1. Al5Ga in C2: r²SCAN (remark: doubtful: the cell and its end members may not have kept one structure) ΔH_mix from the R-3m end members Ga and Al -33.91 meV per atom